DFT (r2SCAN) gives triclinic ordered RbSbS₀.₅Te₁.₅ (space group No. 1) an electron effective mass m* of 0.71 m_e.
r2SCAN+D4 gives monoclinic ordered CaZnS₁.₅Se₀.₅ (space group No. 6) an electron effective mass m* of 0.38 m_e.
DFT-PBEsol predicts that rhombohedral BaCsN₃O₆ (space group No. 146) (remark: doubtful) has an electron effective mass m* of 6.71 m_e.
DFT (r2SCAN) gives rhombohedral AuK₅P₂ (space group No. 166) an electron effective mass m* of 0.29 m_e.